{"compound": "LaWN₃", "space_group": "C2/m, #12", "method": "r2SCAN", "net spin moment [μB/atom]": 0.00}
{"compound": "V₂Be₃Si", "space_group": "R-3m, #166", "method": "r2SCAN", "bulk modulus K [GPa]": 186}
{"compound": "SrCaCd", "space_group": "P4/mbm", "method": "r2SCAN", "net spin moment [μB/atom]": 0.00}
{"compound": "SrMnGa₂Ge", "space_group": "P4/nmm, #129", "method": "r2SCAN", "ρ [g/cc]": 5.70, "decomposition energy ΔEd (compound minus competing phases) [meV atom⁻¹]": -4, "cohesion energy [eV atom⁻¹]": 3.42, "electronic density of states at the Fermi level N(EF) [per eV per atom]": 0.13}
{"compound": "Mg₂CrRuO₆", "space_group": "R3, #146", "method": "r2SCAN+U", "maximum atomic magnetic moment μ_max [μB]": 2.31, "magnetic polarization J [T]": 0.00, "energy of the lowest non-ferromagnetic order relative to the ferromagnetic state [meV per magnetic atom]": -105}
{"compound": "BaSrI₃", "space_group": "Cmc2₁, #36", "method": "r2SCAN", "ΔEf [eV atom⁻¹]": -1.81}
{"compound": "Mg₃Ag₄Sn₅", "space_group": "P-43m, #215", "method": "PBE", "G-modulus [GPa]": 19, "Young's modulus of elasticity [GPa]": 51}
{"compound": "CsLuSe₂", "space_group": "P6₃/mmc, #194", "method": "HSEsol", "calculated Eg (direct) [eV]": 3.35, "ρ [g/cc]": 6.40}
{"compound": "Ni2FeSe2", "space_group": "C2", "method": "r2SCAN", "volume per atom [Å³/atom]": 15.6}
{"compound": "Fe₂GaB₂", "space_group": "Cmmm, #65", "method": "r2SCAN", "ρ [g/cc]": 7.38, "decomposition energy ΔEd (compound minus competing phases) [meV atom⁻¹]": 73, "cohesion energy [eV atom⁻¹]": 5.05, "electronic density of states at the Fermi level N(EF) [per eV per atom]": 0.16}
{"compound": "La2SbO2", "space_group": "I4/mmm", "method": "r2SCAN", "ΔEf [eV atom⁻¹]": -2.95}
{"compound": "LiGa₂BrCl₆", "space_group": "P1, #1", "method": "r2SCAN+rVV10", "ΔEf [eV atom⁻¹]": -1.47}
{"compound": "HfW₂O₈", "space_group": "P-3m1, #164", "method": "r2SCANh", "calculated bandgap energy [eV]": 5.12}
{"compound": "Na₂Te", "space_group": "Fm-3m, #225", "method": "DD-r2SCANH with spin-orbit coupling", "DD-r²SCANH direct–fundamental gap difference Eg,dir − Eg [eV]": 0.00}
{"compound": "RbLu2F7", "space_group": "C2/m", "method": "r2SCAN+rVV10", "net spin moment [μB/atom]": 0.00}
{"compound": "CuSiO₃", "space_group": "Pmma, #51", "method": "r2SCAN+rVV10", "ρ [g/cc]": 4.14, "decomposition energy ΔEd (compound minus competing phases) [meV atom⁻¹]": 56, "cohesion energy [eV atom⁻¹]": 5.60}
{"compound": "TiO₂", "space_group": "C2/m, #12", "experimental value": "TiO2 (anatase, I41/amd): smallest direct gap = 3.5 eV; TiO2 (phase not stated): density = 4.25 g/cm³ (theoretical density)", "method": "r2SCANh", "calculated Eg (direct) [eV]": 4.41, "ρ [g/cc]": 3.45, "decomposition energy ΔEd (compound minus competing phases) [meV atom⁻¹]": 56}
{"compound": "CsAgTiO3", "space_group": "C2/c", "method": "HSE06", "volume per atom [Å³/atom]": 19.6}
{"compound": "Ge₃SbTe₂", "space_group": "R3m, #160", "method": "r2SCAN+D4", "ρ [g/cc]": 5.87, "decomposition energy ΔEd (compound minus competing phases) [meV atom⁻¹]": 65, "electronic density of states at the Fermi level N(EF) [per eV per atom]": 0.08}
{"compound": "KFeO₂", "space_group": "Pna2₁, #33", "system": "gap: own, wavelength: 589, thickness: 500", "method": "r2SCAN+U with independent particles and r2SCAN+U's gap, where absorption reaches 1 per μm", "optical absorption edge taken at α = 1 μm⁻¹ [eV]": 3.65}
{"compound": "cubic perovskite BaVO₃", "method": "PBEsol+DMFT at 600 K", "relative DMFT spectral weight of the magnetic ions at the poorer gap edge (taken as 0 for no gap or a gap set by a wide band) [%]": 0.0}
{"compound": "RbNaPb₂S₃", "space_group": "Cc, #9", "method": "r2SCAN+rVV10", "calculated Eg (direct) [eV]": 1.84}
{"compound": "Sc2Ir5AlB2", "space_group": "P4/mbm", "method": "PBE", "ρ [g/cc]": 13.55, "decomposition energy ΔEd (compound minus competing phases) [meV atom⁻¹]": -106, "cohesion energy [eV atom⁻¹]": 7.00, "electronic density of states at the Fermi level N(EF) [per eV per atom]": 0.14}
{"compound": "Sr₂CrO₃", "space_group": "Immm, #71", "system": "double counting: following, kelvin: 600", "method": "PBEsol+DMFT at 600 K, paramagnetic", "DMFT-calculated electronic gap of the paramagnet [eV]": 2.1, "largest long-lived local moment along one axis in paramagnetic DMFT [μB]": 3.8, "maximum DMFT instantaneous local moment √⟨m_z²⟩ [μB]": 3.88}